Calculated properties

MgCd2ZnTe2Se2 (space group P1, #1)
functional: PBE0@PBE
theoretical E_gap: 2.61 eV

Ca2Zr2SO5 (space group Pmn2_1, #31)
functional: DFT (PBEsol)
theoretical E_gap: 2.65 eV

YScN2, (110)-oriented film, about 10 Å thick ({100} on the underlying cubic axes), with In for the outermost Y
functional: DFT (PBEsol)
theoretical E_gap: 0.37 eV

LiPdGa2 (space group Fm-3m), (110) surface, 8.8 Å film
functional: optB88-vdW
theoretical E_gap: 0.00 eV